First-principles data

a free-standing (101) film of 5 cation layers cut from tetragonal (P42/nmc) Hf0.5Zr0.5O2, indexed on a 3.6 × 3.6 × 5.2 Å cell, Hf and Zr in alternate planes, with 3 HCl taken up on each face per 45 Å² cell
functional: one-shot HSE06 on r²SCAN+rVV10 orbitals and geometries
remark: not checked against measurements; it may have no barrier to the lower form; only metastable
E_surf (mean of both faces, relative to the crystal and free HCl at 0 K): -0.11 J/m²
relative energy (references: bulk monoclinic P21/c and free HCl, 0 K): 94.7 meV per cation
[E(slab + n HCl) − E(bare slab) − n E(HCl)]/n: -1.211 eV

substrate-free HfO2 film 3 cation layers thick, cut parallel to the (112) plane of the tetragonal P42/nmc crystal, indexed on a 3.6 × 3.6 × 5.2 Å cell, bare, held to its symmetry
functional: one-shot HSE06 on r²SCAN+rVV10 orbitals and geometries
remark: not checked against measurements; keeps its phase only while its symmetry is held
E_surf (mean of both faces): 1.82 J/m²
excess energy over the monoclinic bulk crystal (space group P21/c): 1536.5 meV per cation

isolated slab with 5 metal-atom layers built from bulk P21/c ZrO2 in the (-111) orientation, with 2 × (O replaced by 2 F) on each face per 44 Å² cell
functional: one-shot HSE06 on r²SCAN+rVV10 orbitals and geometries
remark: not checked against measurements
E_surf (mean of both faces, relative to the crystal and free HF and H2O at 0 K): -0.31 J/m²
ΔE vs. bulk m-phase (P21/c) and free HF and H2O at 0 K: -86.2 meV per cation
oxygen-to-fluorine substitution energy of the bare film per O replaced by 2 F (reactant HF, byproduct H2O, negative if favorable): -1.876 eV
IP − IP_bare (each from the bulk valence band edge and averaged over both faces): 1.48 eV

dinickel silicide (Ni2Si) (space group Pnma, #62), (011)-oriented surface, outer planes as cut: Si2/Ni2/Ni2/Ni2 at depths of 0.0/0.2/1.0/1.4 Å, axes: 5.0 × 3.7 × 7.0 Å
functional: rev-vdW-DF2
remark: not checked against measurements
E_surf: 2.35 J/m²